Calculated properties

a-InGaZnO$_{4}$ at a low density of 5.53 g/cm³, O atom (neighbours Ga at 1.88 Å (which has 4 O), Zn at 2.02 Å (4 O), Zn at 2.18 Å (6 O), In at 2.23 Å (5 O); 3.04 Å from the defect) at an O vacancy (charge +1; the missing O was bonded to 2 In and 1 Ga; nearest metals In at 2.0 Å, Ga at 2.0 Å, In at 2.7 Å, Ga at 2.9 Å and Zn at 3.3 Å) by HSE06 on r²SCAN geometries (remark: a learned potential made the glass; this form is never the stable one in HSE06) → local s spin magnetization inside the PAW sphere 0.005 electrons, p contribution to the atom's net spin in its projector augmented-wave (PAW) sphere 0.085 electrons